Simulation summary

crystal; space group; theory; result
NiW3(PO4)6; P1; r²SCAN+U; "elastic constant (C44) 50.8 GPa; elastic constant (C55) 53.8 GPa; elastic constant (C66) 50.2 GPa; elastic constant (C14) 18.2 GPa; elastic constant (C15) 1.1 GPa; elastic constant (C16) -0.3 GPa"
triclinic CuAu2PS4; P1, No. 1; r2SCAN meta-GGA; "energy above hull 57 meV/atom; cohesive energy 3.43 eV/atom; density 6.26 g/cm³; formation energy with spin-orbit coupling -0.173 eV/atom"
hexagonal CaTa6Sn6; P6/mmm, No. 191; r2SCAN meta-GGA; "states at the Fermi level per eV per atom of its element (Ca 3d) 0.24; states at the Fermi level per eV per atom of its element (Ta 5d) 0.57; states at the Fermi level per eV per atom of its element (Sn 5s) 0.018; states at the Fermi level per eV per atom of its element (Sn 5p) 0.17"
orthorhombic Mn2(HPO3)F2; Pnma, No. 62; r²SCAN+U; "elastic constant (C44) 32.4 GPa; elastic constant (C55) 30.5 GPa; elastic constant (C66) 36.0 GPa"